Computed values

| Compound | Symmetry | System | Functional | Remark | Result |
|---|---|---|---|---|---|
| Re3C2 | P6_3/mmc, hexagonal | - | DFT-r2SCAN | - | shear modulus 276 GPa; Young's modulus 681 GPa |
| Ga2Mg3P4 | R-3m, rhombohedral | - | DFT-HSE06 | - | calculated band gap 0.36 eV |
| NiAs-type vanadium phosphide | - | - | DFT-r2SCAN | - | largest atomic moment 1.14 μB; magnetisation 0.00 T; size of the spin polarisation at Fermi level 0.00 %; lead of parallel spins over the best other order -61 meV per magnetic atom |
| TaOsIrZn | F-43m | - | DFT-r2SCAN | - | shear modulus 132 GPa; Young's modulus 341 GPa |
| alpha-tin tungstate | - | neutral Sn vacancy defect, Sn-rich | DFT-r2SCAN | - | defect formation energy 3.12 eV |
| Zr5YN8 | Pmn2_1, orthorhombic | - | DFT-r2SCAN | - | net moment 0.00 μB per atom |
| Ba3SbBO3 | P63/mmc | - | DFT-HSE06 | - | calculated least direct gap 2.43 eV |
| Na2Sr2HgPo2Te | R-3m | neutral Te vacancy | r2SCAN+rVV10 | - | change of the net moment by a vacancy 0.00 μB |
| Mg4CaSrN4 | P-3m1, trigonal | Te-on-N substitution | a hydrogen-like model (on r2SCAN's band mass) | a hydrogen-like estimate | Te's donor level below the conduction-band bottom, by HSE06 0.01 eV; defect's deepest level by HSE06, from the nearer band edge 0.01 eV |
| LiInSe2 | I41/amd | - | DFT-r2SCAN | - | volume 22.0 Å³ per atom |
| TaMo7Ge16 | I4/mmm | - | DFT-r2SCAN | - | bulk modulus 175 GPa |
| Sn2Ru8Fe2Ti5Si3 | C2/m, monoclinic | - | r2SCAN+rVV10 | - | energy of formation -0.72 eV per atom |
| Sb32O47Se | P1, triclinic | - | r2SCANh | - | net moment 0.00 μB per atom |
| ZrF2 | P63/mmc | - | r2SCAN+D4 | - | calculated band gap 1.82 eV |
| CuPb3K5I12 | Pm, monoclinic | - | HSEsol | - | density 3.93 g/cm³; energy above competing phases 21 meV/atom |
| lithium stannate (Li2SnO3) | C2/c, monoclinic | - | QSGW with the vertex | - | band gap by QSGW with the vertex 6.08 eV; least direct gap by QSGW with the vertex 6.12 eV |
| Ti8Ag2N9 | P-3m1, trigonal | - | DFT-r2SCAN | - | density 5.98 g/cm³; energy above competing phases 72 meV/atom; cohesive energy 6.15 eV/atom; states at Fermi level 0.27 per eV per atom |
| Ti3Al2N2 | R-3m | - | r2SCAN+rVV10 | - | shear modulus 94 GPa; Young's modulus 237 GPa |
| sodium bismuth sulfide (NaBiS2) | C2/c, monoclinic | - | r2SCAN+rVV10 | - | energy of formation -0.89 eV per atom |
| Ti3BO(0 1 1) surface | Cmcm, orthorhombic | - | DFT-r2SCAN | - | surface energy 2.20 J/m² |
| magnesium indium selenide (MgIn2Se4) | Imma, orthorhombic | - | a fit to the RPA's screening (on r2SCAN's bands) | - | inverse range of the screening 1.20 Å⁻¹ |
| InHg2KS4 | I222, orthorhombic | - | DFT-r2SCAN | - | density 5.08 g/cm³; energy above competing phases 6 meV/atom; cohesive energy 2.70 eV/atom |
| Pa4SmNd3O16 | P-4m2, tetragonal | - | DFT-r2SCAN | - | energy of formation -3.94 eV per atom |
| HfIn2LaBa4O10 | P4/mmm, tetragonal | - | DFT-r2SCAN | - | density 6.91 g/cm³; energy above competing phases 58 meV/atom; cohesive energy 5.73 eV/atom; states at Fermi level 0.10 per eV per atom |